Calculated properties

We ran r2SCAN on K2TaRuO6 (space group Fm-3m) (remark: doubtful: the cells may be in different spin or electronic states, so their differences needn't come from the stated change) and found that its formation energy from the elements is -2.14 eV per atom.
When ordered Ga0.75Al0.25Sb (space group Amm2, #38) is calculated with PBEsol, the wavenumber of the lowest-lying optical phonon at the Brillouin zone centre (negative if imaginary) is 40.58 1/cm.